IrO2 (P42/mnm), interstitial Cl, Cl takes a site of O and pushes that atom out, under 1 bar each of HCl and H2, if no compound forms; RPBE on rescaled r²SCAN geometries (remark: not checked against measurements); log10 of the solubility in Cl atoms per host atom (100 °C) -101.1; log10 of the solubility in Cl atoms per host atom (400 °C) -58.1; log10 of the solubility in Cl atoms per host atom (800 °C) -38.0
W (Pm-3n), interstitial Cl, under 1 bar of Cl2, if no compound forms; RPBE on rescaled r²SCAN geometries (remark: not checked against measurements); log10 of the solubility in Cl atoms per host atom (100 °C) -92.6; log10 of the solubility in Cl atoms per host atom (400 °C) -53.7; log10 of the solubility in Cl atoms per host atom (800 °C) -35.6